Simulation summary

SrSb2 (space group P21/m) was studied in r2SCAN+rVV10, where its D$_{calc}$ equals 5.75 g cm⁻³, its decomposition energy ΔE$_d$ (compound minus competing phases) equals -9 meV atom⁻¹, its E$_{coh}$ per atom equals 3.31 eV atom⁻¹ and its N(E$_F$) equals 0.04 per eV per atom.
Within r2SCAN+rVV10, Bi2FeTe5 (space group I4/mmm) is found to have a D$_{calc}$ of 7.48 g cm⁻³, a decomposition energy ΔE$_d$ (compound minus competing phases) of 198 meV atom⁻¹, an E$_{coh}$ per atom of 2.83 eV atom⁻¹ and a N(E$_F$) of 0.48 per eV per atom.
Within r2SCAN, Cr$_2$Ga$_3$Si (space group P4mm) is found to have a D$_{calc}$ of 6.08 g cm⁻³, a decomposition energy ΔE$_d$ (compound minus competing phases) of 82 meV atom⁻¹, an E$_{coh}$ per atom of 3.43 eV atom⁻¹ and a N(E$_F$) of 0.23 per eV per atom.
Fe$_2$AlSb (space group P$\bar{3}$m1) was studied in r2SCAN+rVV10, where its D$_{calc}$ equals 6.39 g cm⁻³, its decomposition energy ΔE$_d$ (compound minus competing phases) equals 91 meV atom⁻¹, its E$_{coh}$ per atom equals 4.17 eV atom⁻¹ and its N(E$_F$) equals 0.55 per eV per atom.
Chevrel-phase Mo$_3$S$_4$ was studied in r2SCAN+rVV10, where its D$_{calc}$ equals 5.20 g cm⁻³, its E$_{coh}$ per atom equals 5.11 eV atom⁻¹ and its N(E$_F$) equals 0.546 per eV per atom. Experiment gives it a density of 5.2 g/cm³ (X-ray density from lattice parameters).
Within r2SCAN, Ag3InGeO5 (space group Pna21) is found to have a D$_{calc}$ of 6.54 g cm⁻³, a decomposition energy ΔE$_d$ (compound minus competing phases) of 101 meV atom⁻¹ and an E$_{coh}$ per atom of 3.90 eV atom⁻¹.
BeCo$_2$O$_4$ (space group Fd$\bar{3}$m) was studied in r2SCAN, where its D$_{calc}$ equals 5.62 g cm⁻³, its decomposition energy ΔE$_d$ (compound minus competing phases) equals 18 meV atom⁻¹ and its E$_{coh}$ per atom equals 5.30 eV atom⁻¹.
ScFeSi (space group P$\bar{6}$2m) was studied in r2SCAN, where its D$_{calc}$ equals 4.57 g cm⁻³, its decomposition energy ΔE$_d$ (compound minus competing phases) equals 17 meV atom⁻¹, its E$_{coh}$ per atom equals 5.04 eV atom⁻¹ and its N(E$_F$) equals 0.36 per eV per atom.
K$_4$AgTeS$_2$ (space group C2) was studied in r2SCAN, where its D$_{calc}$ equals 2.65 g cm⁻³, its decomposition energy ΔE$_d$ (compound minus competing phases) equals 34 meV atom⁻¹ and its E$_{coh}$ per atom equals 2.82 eV atom⁻¹.
Within r2SCAN+rVV10, Si$_3$PS (space group C2/m) is found to have a D$_{calc}$ of 2.32 g cm⁻³, a decomposition energy ΔE$_d$ (compound minus competing phases) of 81 meV atom⁻¹ and an E$_{coh}$ per atom of 4.43 eV atom⁻¹.
LuCo$_2$Zn$_4$ (space group I4/mmm) was studied in r2SCAN, where its D$_{calc}$ equals 9.22 g cm⁻³, its decomposition energy ΔE$_d$ (compound minus competing phases) equals 30 meV atom⁻¹, its E$_{coh}$ per atom equals 3.01 eV atom⁻¹ and its N(E$_F$) equals 0.35 per eV per atom.
Sc$_6$Ga$_2$BC (space group Fm$\bar{3}$m) was studied in PBEsol, where its D$_{calc}$ equals 3.94 g cm⁻³, its decomposition energy ΔE$_d$ (compound minus competing phases) equals 123 meV atom⁻¹ and its N(E$_F$) equals 0.71 per eV per atom.
Ni$_3$VO$_5$ (space group P2$_1$/m) was studied in r2SCAN+U, where its D$_{calc}$ equals 5.69 g cm⁻³ and its decomposition energy ΔE$_d$ (compound minus competing phases) equals 22 meV atom⁻¹.
SrCoMnN2 (space group P-1) was studied in r2SCAN, where its D$_{calc}$ equals 5.68 g cm⁻³, its E$_{coh}$ per atom equals 4.40 eV atom⁻¹ and its N(E$_F$) equals 0.19 per eV per atom.
AlTiSe$_3$ (space group Pnma) was studied in r2SCAN+rVV10, where its D$_{calc}$ equals 4.73 g cm⁻³, its decomposition energy ΔE$_d$ (compound minus competing phases) equals 4 meV atom⁻¹, its E$_{coh}$ per atom equals 4.53 eV atom⁻¹ and its N(E$_F$) equals 0.19 per eV per atom.
Within r2SCAN, BaTe$_2$O$_7$ (space group Cmcm) is found to have a D$_{calc}$ of 6.26 g cm⁻³, a decomposition energy ΔE$_d$ (compound minus competing phases) of 14 meV atom⁻¹ and an E$_{coh}$ per atom of 4.19 eV atom⁻¹.
Mn$_3$Ir$_5$ (space group Cmmm) was studied in r2SCAN, where its D$_{calc}$ equals 16.97 g cm⁻³, its decomposition energy ΔE$_d$ (compound minus competing phases) equals 36 meV atom⁻¹, its E$_{coh}$ per atom equals 5.97 eV atom⁻¹ and its N(E$_F$) equals 0.77 per eV per atom.
ZnZrTe$_3$ (space group P6$_3$/mmc) was studied in r2SCAN+rVV10, where its D$_{calc}$ equals 5.49 g cm⁻³, its decomposition energy ΔE$_d$ (compound minus competing phases) equals 168 meV atom⁻¹ and its E$_{coh}$ per atom equals 3.71 eV atom⁻¹.
Cu$_3$ZrO$_5$ (space group P$\bar{1}$) was studied in r2SCAN+U, where its D$_{calc}$ equals 6.12 g cm⁻³ and its decomposition energy ΔE$_d$ (compound minus competing phases) equals 74 meV atom⁻¹.
Zr$_{11}$VO$_{24}$ (space group P1) was studied in r2SCAN+U, where its D$_{calc}$ equals 5.67 g cm⁻³ and its decomposition energy ΔE$_d$ (compound minus competing phases) equals 21 meV atom⁻¹.
DyMn$_2$Co$_3$ (space group P6$_3$mc) was studied in r2SCAN, where its D$_{calc}$ equals 8.53 g cm⁻³, its decomposition energy ΔE$_d$ (compound minus competing phases) equals 85 meV atom⁻¹ and its N(E$_F$) equals 0.34 per eV per atom.
Within r2SCAN, Ba2SrWO6 (space group Fm-3m) is found to have a D$_{calc}$ of 6.68 g cm⁻³, a decomposition energy ΔE$_d$ (compound minus competing phases) of 23 meV atom⁻¹ and an E$_{coh}$ per atom of 6.06 eV atom⁻¹.
Sc2SnSiSe6 (space group P63/mcm) was studied in r2SCAN+rVV10, where its D$_{calc}$ equals 4.44 g cm⁻³, its decomposition energy ΔE$_d$ (compound minus competing phases) equals 135 meV atom⁻¹ and its E$_{coh}$ per atom equals 4.39 eV atom⁻¹.
FeSc$_2$RuTe$_6$ (space group Pm) was studied in r2SCAN+rVV10, where its D$_{calc}$ equals 6.67 g cm⁻³, its decomposition energy ΔE$_d$ (compound minus competing phases) equals 68 meV atom⁻¹, its E$_{coh}$ per atom equals 4.30 eV atom⁻¹ and its N(E$_F$) equals 0.12 per eV per atom.